Computed values

Cs2Pb2Br3Cl3 in R-3m, No. 166 (1 + 1 superlattice) was studied in GGA-PBEsol, where its formation energy equals -1.5 eV per atom.
MgCuO2 in P-6m2, No. 187 was studied in GGA-PBEsol, where its formation energy equals -1.7 eV per atom.
Measurements on AgInSe2 (I-42d) find a formation enthalpy of -241.8 kJ/mol. Within WC, chalcopyrite silver indium selenide in I-42d, No. 122 (remark: doubtful: it includes the strain energy of another functional's geometry) is found to have a formation energy of -0.4 eV per atom.
Within MACE-MPA-0 (machine-learned potential), LiSbSe2 in Pmmn, No. 59 is found to have a formation energy of -0.6 eV per atom.
CoNiSi2Ge2 in P4/mmm, No. 123 (2 + 2 superlattice) was studied in AM05 (remark: doubtful: it includes the strain energy of another functional's geometry), where its formation energy equals -0.3 eV per atom.
Sr2Pd4As2SbP in P4mm, No. 99 (1 + 1 superlattice) was studied in r²SCAN (remark: doubtful: it includes the strain energy of another functional's geometry), where its formation energy equals -0.8 eV per atom.
Within GGA-PBE, GaBiSb2Se6 in P1, No. 1 (2 + 2 superlattice) is found to have a formation energy of -0.3 eV per atom.
WAlB (tungsten aluminum boride) in Cmcm, No. 63 was studied in GGA-PBEsol (remark: doubtful: it includes the strain energy of another functional's geometry), where its formation energy equals -0.3 eV per atom.
Au3CuSb4 in P2/m, No. 10 was studied in GGA-PBE, where its formation energy equals 0.0 eV per atom.
ScNbO4 (scandium niobate) in Cmmm, No. 65 was studied in GGA-PBE, where its formation energy equals -3.1 eV per atom.
Within PBE+D4, CdHgZn2Se4 in P3m1, No. 156 (2 + 2 superlattice) (remark: doubtful: it includes the strain energy of another functional's geometry) is found to have a formation energy of -0.5 eV per atom.
La2Br3Cl3 in P-3, No. 147 (2 + 2 superlattice) was studied in GGA-PBEsol, where its formation energy equals -2.3 eV per atom.